Simulation summary

## gaseous Ir(O2CH)⁺, doublet, cation of: (formato)iridium
ωB97X-D3(BJ) results
Ir-O distance (center to ligand): 1.989 Å
O-Ir-O angle: 65 degrees

## amorphous Ga-Zn-O with Ga:Zn = 1:1, Ga atom (bonded to 4 O; 3.83 Å from the defect) at an O vacancy (charge 0; the missing O was bonded to 1 Ga and 2 Zn; nearest metals Ga at 1.4 Å, Zn at 1.6 Å, Zn at 2.2 Å, Ga at 3.1 Å and Ga at 3.5 Å)
r²SCAN results
remark: not checked against measurements; a learned potential made the glass; with the core hole its sign may differ
initial-state Ga 1s binding-energy shift (relative to its element's mean in the defect-free film): 0.00 eV
initial-state Ga 1s binding-energy shift (relative to the same atom without the defect): -0.12 eV

## gaseous HNO3, name: nitric acid
binary-encounter-Bethe (BEB) theory on Hartree-Fock orbitals with an ωB97M-V threshold results
remark: not checked against measurements
total electron-impact ionization cross section at 200 eV: 4.87 Å²
total electron-impact ionization cross section at 500 eV: 3.16 Å²
total electron-impact ionization cross section at 1000 eV: 1.99 Å²

## gas-phase dissociative electron attachment e⁻ + Ir(hfac)(C2H4)2 → Ir(hfac)(C2H4)⁻ + C2H4, hfac: hexafluoroacetylacetonato
r2SCAN-D4//ωB97X-D3(BJ) results
remark: not checked against measurements
thermochemical threshold energy at 0 K: 0.28 eV

## diamond cubic Si in Fd-3m, N_Si–Sn_Si, charge -1, Cs but nearly C3v symmetry, local vibrational mode: the highest of 2
r²SCAN results
isotope shift of the harmonic wavenumber (¹⁵N in place of ¹⁴N at the defect's N): -17.6 cm-1

## LaNiIn in P-62m, r2SCAN structure
r2SCAN with spin–orbit coupling + Boltzmann transport with a constant mean free path results
remark: the same calculation in r2SCAN missed its lab check; so anisotropic that a polycrystal's value can lie far from the mean
ordinary weak-field Hall coefficient at 295 K (negative if electron-like) (field along a): 1.76 ×10⁻¹⁰ m³/C
ordinary weak-field Hall coefficient at 295 K (negative if electron-like) (field along c): 5.41 ×10⁻¹⁰ m³/C
ordinary weak-field Hall coefficient at 295 K (negative if electron-like) (averaged over directions): 2.98 ×10⁻¹⁰ m³/C

## amorphous Al2O3 surface bearing 7.2 OH groups per nm², reaction W(CO)6 → W(CO)5* + CO, 1.11 nm² periodic slab, gas held at 10 Pa
transition-state theory on ωB97M-V//r2SCAN+rVV10 results
remark: r2SCAN+rVV10 missed its lab check on sticking probabilities; one patch of a glass that a learned potential made; other bonds change too; the slab has a lower form
log10 of the reverse rate constant in s⁻¹ (250 °C): 4.8
log10 of the reaction probability per collision (250 °C): -11.0

## gaseous Zr(NEt2), name: (diethylamido)zirconium
r2SCAN-D4//ωB97X-D3(BJ) results
remark: not checked against measurements; a ground state's spin is unsure
vertical ionization energy: 5.44 eV
adiabatic ionization energy (the cation is rearranged): 5.28 eV
vertical electron affinity: 0.51 eV
adiabatic electron affinity: 0.62 eV